DFT results

1. ordered PbHf₀.₇₅Zr₀.₂₅O₃ [I4mm]: DFT-PBE hole mass (harmonic mean over directions) 0.538 m_e
2. In2Ga2SSe3 [Cm], sheet, 1 layer: DFT (r2SCAN) hole mass (harmonic mean over directions) 3.659 m_e
3. ordered Cd₀.₇₅Hg₀.₂₅Se₀.₁₂₅S₀.₁₂₅Te₀.₇₅ [R3m]: PBEsol+D3(BJ) (remark: doubtful: the gap is so narrow that the bands may be inverted) hole mass (harmonic mean over directions) 0.073 m_e
4. 2H-WS₂ [P6₃/mmc], free-standing 2D crystal, 2 layers: rev-vdW-DF2 hole mass (harmonic mean over directions) 1.017 m_e
5. InGaSeTe [R3m]: r2SCAN+D3(BJ) hole mass (harmonic mean over directions) 0.231 m_e
6. ordered WTe₁.₅S₀.₅ [Cm]: DFT (LDA) hole mass (harmonic mean over directions) 1.416 m_e
7. ScHO₂ [Cmc2₁], free-standing 2D crystal, 1 layer: vdW-DF-cx hole mass (harmonic mean over directions) 0.774 m_e
8. Cd₂SbPS₆ [Cm], free-standing 2D crystal, 2 layers: PBE+D3 hole mass (harmonic mean over directions) 0.615 m_e
9. SbAsO₅ [C2/c]: DFT (LDA) (remark: doubtful) hole mass (harmonic mean over directions) 2.322 m_e
10. WSSe [R3m], free-standing 2D crystal, 1 layer: RPBE hole mass (harmonic mean over directions) 0.470 m_e
11. tetragonal perovskite SrSnO₃: rSCAN (remark: doubtful) hole mass (harmonic mean over directions) 1.815 m_e
12. Sb₂Te₃ [R3̄m], free-standing 2D crystal, 3 layers: DFT (r2SCAN) hole mass (harmonic mean over directions) 0.111 m_e
13. ScIn₃O₆ [Pc]: DFT (r2SCAN) (remark: doubtful) hole mass (harmonic mean over directions) 1.694 m_e
14. SnPtSSe₃ [C2/m]: GLLB-SC hole mass (harmonic mean over directions) 0.343 m_e
15. SnGeSSe [Pm]: optB86b-vdW hole mass (harmonic mean over directions) 0.669 m_e
16. ordered SnGe₀.₅Si₁.₅N₄ [Pm]: r2SCAN+rVV10 (remark: doubtful) hole mass (harmonic mean over directions) 2.090 m_e
17. Ta₄Fe₄Bi₃Sb [P4̄3m]: DFT-PBEsol hole mass (harmonic mean over directions) 0.919 m_e, energy of mixing from TaFeSb and TaFeBi in the F-43m structure 3.613 meV/atom
18. Ge8SSe5Te2 [Pm]: optB88-vdW hole mass (harmonic mean over directions) 0.504 m_e
19. GeSe, free-standing 2D crystal: DFT (LDA) hole mass (harmonic mean over directions) 0.118 m_e
20. RbCdCl₃ [Pm3̄m]: DFT (LDA) (remark: doubtful) hole mass (harmonic mean over directions) 0.511 m_e
21. Bi₃SbTe₆ [Cm], free-standing 2D crystal, 2 layers: r2SCAN+D4 hole mass (harmonic mean over directions) 0.675 m_e
22. ordered In₀.₅Ga₀.₅S [P6₃mc], free-standing 2D crystal, 3 layers: r2SCAN+D4 hole mass (harmonic mean over directions) 4.548 m_e
23. ordered W₀.₂₅Mo₀.₇₅Te₁.₂₅Se₀.₇₅ [Pm]: rev-vdW-DF2 hole mass (harmonic mean over directions) 1.713 m_e
24. ordered Mg₀.₂Zn₀.₈S₀.₈Se₀.₂ [R3m]: DFT-PBE hole mass (harmonic mean over directions) 0.595 m_e
25. Ba₂SrTi₃O₉ [P3̄m1]: DFT (r2SCAN) (remark: doubtful) hole mass (harmonic mean over directions) 1.183 m_e
26. Na8TiSn3O12 [C2]: DFT-PBEsol (remark: doubtful) hole mass (harmonic mean over directions) 5.234 m_e
27. Sc₄AlInN₆ [C2]: DFT-PBE hole mass (harmonic mean over directions) 0.542 m_e, shear modulus (Hill average) 128.1 GPa, Young's modulus (Hill average) 315.4 GPa, highest zone-centre vibration of the computed cell 631.9 cm⁻¹, energy of mixing from Sc2InN3 and Sc2AlN3 in the C2/m structure 18.38 meV/atom
28. AlCl₃ [C2/m], free-standing 2D crystal, 2 layers: r2SCAN+D3(BJ) hole mass (harmonic mean over directions) 1.827 m_e
29. CrPS₄ [C2/m], free-standing 2D crystal, 1 layer: DFT (LDA) hole mass (harmonic mean over directions) 0.960 m_e, largest spin moment on one atom 2.897 μB
30. ε-InSe: rSCAN hole mass (harmonic mean over directions) 0.185 m_e; vs experiment: InSe (γ, R3m): hole mass 0.17 m_e (along c, photoluminescence)
31. Al2Ga4Se3S3, sheet: DFT-PBE (remark: doubtful) hole mass (harmonic mean over directions) 3.131 m_e
32. Sn₂AsBr [Pmn2₁]: rev-vdW-DF2 (remark: doubtful: the gap is so narrow that the bands may be inverted) hole mass (harmonic mean over directions) 0.316 m_e